r2SCAN meta-GGA gives KAu(N3)4 [C2/c] a smallest nitrogen–nitrogen separation d_min of 1.14 Å, a closest Au–N contact distance of 2.04 Å and a closest K–N contact distance of 2.88 Å.

HSE06 hybrid DFT gives moissanite-6H (SiC) a calculated smallest valence-to-conduction band separation at the same k-point of 4.12 eV and a calculated band gap with SOC of 2.90 eV. Experimentally, SiC (P63mc) has a band gap of 3.03 eV (6H, 300 K). Experimentally, SiC (cubic, F-43m) has a smallest direct gap of 6.0 eV (300 K).

r2SCAN meta-GGA predicts that Sc3 Y1 [P6_3/mmc] has a J_s of 0.30 T and a spin polarization at E_F of -7 %.

r2SCAN meta-GGA gives Ce6C2NCl3 [C2/m] a closest Ce–N contact distance of 2.53 Å, a closest Ce–C contact distance of 2.56 Å and a closest Ce–Cl contact distance of 3.07 Å.

r2SCAN meta-GGA predicts that Co1 Ga2 Pt1 [P4/mmm] has a λ_dip (reflectance) of 560 nm and a dip reflectivity R_dip of 42 %.

r2SCAN+rVV10 shifted to the HSE06 gap predicts that Cs2 Pd1 Po2 [Immm] has a real part of the refractive index for E ∥ a at 589 nm of 4.77, an index of refraction along b at a wavelength of 589 nm of 3.63 and a c-axis refractive index at 589 nm of 2.39.

r2SCAN+rVV10 gives C10H11NO4 [P-1] an electron density-of-states effective mass of 3.6 m_0, a N_c at 300 K of 1.7e+20 cm^-3, an energy difference between the first and second conduction bands of 0.35 eV, a hole effective mass m_h* of 4.9 m_0, a valence band DOS mass of 5.4 m_0 and a valence-band effective DOS at 300 K of 3.2e+20 cm^-3.

r2SCAN meta-GGA gives In5 Pd1 Sr1 [P4/mmm] an unscreened Drude plasma energy of 5.54 eV, a lowest unscreened intraband plasma energy over electric-field directions of 4.92 eV, a lowest plasmon frequency of 11.42 eV, a plasmonic quality factor −ε_1/ε_2 at 633 nm of 0.97, a solar-weighted absorptance of an optically thick sample of 27 % and a fraction of daylight transmitted by a 10-nm-thick film of 22 %.

r2SCAN+rVV10 gives Ac1 Br3 [P6_3/m] a valence-band separation E_v1 − E_v2 of 0.00 eV.

HSE06 hybrid DFT gives Br5 Cs6 I1 [C2/m] a calculated energy gap of 5.20 eV.

r2SCAN meta-GGA gives Co2 Ga1 N1 Sr1 [Cmcm] a largest sphere-integrated spin magnetisation of 1.37 μB and a relative energy of the lowest-lying non-altermagnetic spin structure (lowest altermagnet taken as zero) of -159 meV per magnetic atom.

r2SCAN+rVV10 predicts that Ge1 K2 Np1 S4 [P2/m] has a closest Np–S contact distance of 2.66 Å, a closest Ge–S contact distance of 2.74 Å and a closest K–S contact distance of 3.13 Å.